| compound | system | theory | remark | result |
|---|---|---|---|---|
| amorphous In-Ga-Zn-O (In:Ga:Zn = 2:1:1) | Ga atom (bonded to 4 O; 2.66 Å from the defect) at interstitial H (charge -1; as a hydroxyl; nearest metals Ga at 2.4 Å, Ga at 2.7 Å, In at 2.7 Å, Ga at 2.8 Å and Ga at 3.1 Å) | LAK on r²SCAN geometries | such values missed their lab check; a learned potential made the glass; the structure isn't a minimum in HSE06; it may ionize in a larger cell; metals trap two of the electrons, and in HSE06 such forms are almost never as stable as charge +1 | NQCC C_Q for Ga-71 8.3 MHz |
| a-InGaZnO4 obtained at a quenching rate of 270 K ps⁻¹ | Ga atom (bonded to 4 O; 3.44 Å from the defect) at interstitial H (charge +1; as a hydroxyl; nearest metals Ga at 2.3 Å, Zn at 2.5 Å, Zn at 2.6 Å, Ga at 2.6 Å and Zn at 2.8 Å) | LAK on r²SCAN geometries | such values missed their lab check; a learned potential made the glass; includes a lasting rearrangement of the glass | NQCC C_Q for Ga-71 10.5 MHz |
| amorphous Ga2O3 (a-Ga2O3) | Ga atom (bonded to 5 O; to 6 O without the defect; 2.08 Å from the defect) at an O vacancy (charge +2; the missing O was bonded to 4 Ga; nearest metals Ga at 1.9 Å, Ga at 2.1 Å, Ga at 2.4 Å, Ga at 2.6 Å and Ga at 3.1 Å) | HSE06 on r²SCAN geometries | such values missed their lab check; a learned potential made the glass | NQCC C_Q for Ga-71 -17.9 MHz |
| amorphous In-Ga-Zn oxide (In:Ga:Zn = 4:2:3) | Ga atom (bonded to 4 O; 3.74 Å from the defect) at interstitial H (charge -1; as a hydroxyl; nearest metals Zn at 2.6 Å, In at 2.6 Å, In at 2.7 Å, Ga at 2.8 Å and Ga at 3.1 Å) | r2SCAN meta-GGA | such values missed their lab check; a learned potential made the glass; it may ionize in a larger cell; metals trap two of the electrons, and in HSE06 such forms are almost never as stable as charge +1 | NQCC C_Q for Ga-71 19.4 MHz; quadrupolar asymmetry parameter η_Q 0.71 |
| amorphous In-Ga-Zn-O (In:Ga:Zn = 10:1:1) | Ga atom (bonded to 4 O; 3.59 Å from the defect) at an O vacancy holding two H (charge +2; as one H on metal and a hydroxyl; the missing O was bonded to 3 In; nearest metals In at 1.8 Å, In at 2.3 Å, In at 2.3 Å, In at 3.2 Å and In at 3.6 Å) | HSE06 on r²SCAN geometries | such values missed their lab check; a learned potential made the glass | NQCC C_Q for Ga-71 13.5 MHz |
| a-Ga-Zn-O (cation ratio Ga:Zn = 5:1) | Ga atom (bonded to 4 O; 3.20 Å from the defect) at an O vacancy (charge +2; the missing O was bonded to 3 Ga and 1 Zn; nearest metals Ga at 2.1 Å, Ga at 2.3 Å, Ga at 2.8 Å, Zn at 2.9 Å and Ga at 3.1 Å) | r2SCAN meta-GGA | such values missed their lab check; a learned potential made the glass; includes a lasting rearrangement of the glass | NQCC C_Q for Ga-71 -11.4 MHz; quadrupolar asymmetry parameter η_Q 0.75 |
| amorphous In-Ga-Zn oxide (In:Ga:Zn = 1:4:1) | Ga atom (neighbours O at 1.86, 1.90, 1.94 and 2.10 Å; H at 1.67 Å; nearest metal Ga at 2.99 Å; 1.67 Å from the defect) at an O vacancy holding two H (charge +2; as one H on metal and a hydroxyl; the missing O was bonded to 1 In and 2 Ga; nearest metals Ga at 1.6 Å, Ga at 2.0 Å, In at 2.6 Å, Ga at 3.2 Å and Ga at 3.3 Å) | HSE06 on r²SCAN geometries | such values missed their lab check; a learned potential made the glass | NQCC C_Q for Ga-71 -16.8 MHz; quadrupolar asymmetry parameter η_Q 0.40 |
| a-In-Ga-O (cation ratio In:Ga = 1:1) | Ga atom (bonded to 4 O; 3.34 Å from the defect) at interstitial H (charge +1; as a hydroxyl; nearest metals Ga at 2.4 Å, In at 2.7 Å, In at 2.8 Å, Ga at 3.1 Å and Ga at 3.3 Å) | r2SCAN meta-GGA | such values missed their lab check; a learned potential made the glass; the sign means little, as η is near 1 | NQCC C_Q for Ga-71 -3.9 MHz; quadrupolar asymmetry parameter η_Q 0.91 |
| amorphous In-Ga-Zn-O (In:Ga:Zn = 1:3:2) | Ga atom (bonded to 4 O; 3.91 Å from the defect) at interstitial H (charge -1; as a hydroxyl; nearest metals Zn at 2.5 Å, In at 2.7 Å, Ga at 2.8 Å, In at 2.8 Å and In at 3.0 Å) | r2SCAN meta-GGA | such values missed their lab check; a learned potential made the glass; metals trap two of the electrons, and in HSE06 such forms are almost never as stable as charge +1; includes a lasting rearrangement of the glass | NQCC C_Q for Ga-71 26.2 MHz; quadrupolar asymmetry parameter η_Q 0.21 |
| amorphous In-Ga oxide (In:Ga = 1:5) | Ga atom (bonded to 4 O; 3.22 Å from the defect) at interstitial H (charge -1; as H on metal; nearest metals Ga at 1.7 Å, In at 2.0 Å, Ga at 3.1 Å, Ga at 3.2 Å and Ga at 3.2 Å) | HSE06 on r²SCAN geometries | such values missed their lab check; a learned potential made the glass; usually not the lowest form at this charge; includes a lasting rearrangement of the glass | NQCC C_Q for Ga-71 15.2 MHz |
| amorphous In-Ga-Zn-O (In:Ga:Zn = 1:2:1) | Ga atom (bonded to 5 O; 2.93 Å from the defect) at interstitial H (charge -1; as a hydroxyl; nearest metals Ga at 2.5 Å, Ga at 2.6 Å, Ga at 2.6 Å, Ga at 2.6 Å and In at 2.6 Å) | r2SCAN meta-GGA | such values missed their lab check; a learned potential made the glass; metals trap two of the electrons, and in HSE06 such forms are almost never as stable as charge +1 | NQCC C_Q for Ga-71 -10.3 MHz; quadrupolar asymmetry parameter η_Q 0.62 |
| amorphous In-Ga-Zn-O (In:Ga:Zn = 3:1:1) | Ga atom (bonded to 5 O at 1.85 to 1.99 Å), no defects, quench #2 | LAK on r²SCAN geometries | such values missed their lab check; a learned potential made the glass; the sign means little, as η is near 1 | NQCC C_Q for Ga-71 -14.7 MHz |
| amorphous In-Ga-Zn oxide (In:Ga:Zn = 1:1:2) | Ga atom (bonded to 4 O; 3.61 Å from the defect) at an O vacancy holding two H (charge 0; as two H on metals; the missing O was bonded to 1 In and 3 Zn; nearest metals Zn at 1.8 Å, In at 2.1 Å, Zn at 2.1 Å, Zn at 2.6 Å and Zn at 3.5 Å) | r2SCAN meta-GGA | such values missed their lab check; a learned potential made the glass | NQCC C_Q for Ga-71 -15.0 MHz; quadrupolar asymmetry parameter η_Q 0.54 |
| a-In-Ga-O (cation ratio In:Ga = 3:1) | Ga atom (with a share of the trapped electrons; neighbours O at 1.83, 1.91 and 1.93 Å; nearest metal In at 2.75 Å; 2.83 Å from the defect) at interstitial H (charge -1; as a hydroxyl; nearest metals In at 2.6 Å, Ga at 2.8 Å, Ga at 2.8 Å, In at 2.9 Å and Ga at 3.0 Å) | HSE06 on r²SCAN geometries | such values missed their lab check; a learned potential made the glass; it may ionize in a larger cell; metals trap two of the electrons, and in HSE06 such forms are almost never as stable as charge +1; the sign means little, as η is near 1 | NQCC C_Q for Ga-71 -14.3 MHz; quadrupolar asymmetry parameter η_Q 0.92 |
| amorphous In-Ga-Zn-O (In:Ga:Zn = 2:1:2) | Ga atom (bonded to 4 O at 1.82 to 1.90 Å), no defects, quench #3 | r²SCAN with semicore states | such values missed their lab check; a learned potential made the glass | NQCC C_Q for Ga-71 -12.1 MHz |
| amorphous In-Ga-Zn-O (In:Ga:Zn = 3:2:1) | Ga atom (bonded to 4 O; 3.97 Å from the defect) at interstitial H (charge +1; as a hydroxyl; nearest metals Ga at 2.4 Å, Zn at 2.5 Å, Ga at 3.1 Å, In at 3.2 Å and Zn at 3.7 Å) | r2SCAN meta-GGA | such values missed their lab check; a learned potential made the glass | NQCC C_Q for Ga-71 -12.8 MHz; quadrupolar asymmetry parameter η_Q 0.66 |
| amorphous In-Ga-Zn-O (In:Ga:Zn = 2:3:1) | Ga atom (bonded to 4 O; 3.00 Å from the defect) at an O vacancy holding two H (charge 0; as two H on metals; the missing O was bonded to 1 In and 2 Ga; nearest metals Ga at 1.8 Å, In at 2.1 Å, Ga at 2.5 Å, Zn at 3.3 Å and Ga at 3.4 Å) | HSE06 on r²SCAN geometries | such values missed their lab check; a learned potential made the glass | NQCC C_Q for Ga-71 -23.0 MHz |
| a-In-Ga-O (cation ratio In:Ga = 1:2) | Ga atom (bonded to 4 O at 1.80 to 1.92 Å), no defects, quench #2 | HSE06 on r²SCAN geometries | such values missed their lab check; a learned potential made the glass | NQCC C_Q for Ga-71 -19.8 MHz |
| amorphous In-Ga-Zn-O (In:Ga:Zn = 2:2:1) | Ga atom (bonded to 4 O at 1.82 to 1.90 Å) (the higher in coupling of 2 such), no defects, quench #4 | r2SCAN meta-GGA | such values missed their lab check; a learned potential made the glass | NQCC C_Q for Ga-71 16.5 MHz; quadrupolar asymmetry parameter η_Q 0.26 |
| amorphous In-Ga-Zn oxide (In:Ga:Zn = 3:1:2) | Ga atom (bonded to 4 O; 3.52 Å from the defect) at an O vacancy (charge 0; the missing O was bonded to 1 In and 3 Zn; nearest metals In at 1.7 Å, Zn at 2.0 Å, Zn at 2.3 Å, Zn at 2.5 Å and Zn at 3.4 Å) | HSE06 on r²SCAN geometries | such values missed their lab check; a learned potential made the glass; it may ionize in a larger cell | NQCC C_Q for Ga-71 15.0 MHz |